Simulation summary

r²SCAN ΔSCF on r²SCAN+rVV10 geometries gives a Sb atom (in C10H28GeO2SbSi2; bonded to 2 Si and Ge) of the adsorbed product of the step O-Ge(OEt)3* + Sb(SiMe3)3 → O-Ge(OEt)2(Sb(SiMe3)2)* + SiMe3(OEt) (earlier: Ge(OEt)4 binds at O-H and loses OEt as EtOH) on α-cristobalite SiO2(101) surface with 4.9 single silanol groups per nm² (θ = 0.61 nm⁻²) (remark: not checked against measurements; the product may have lower forms) an initial-state part of the Sb 3d5/2 shift (relative to Sb bonded to 3 Si in gaseous Sb(SiMe3)3) of 1.62 eV.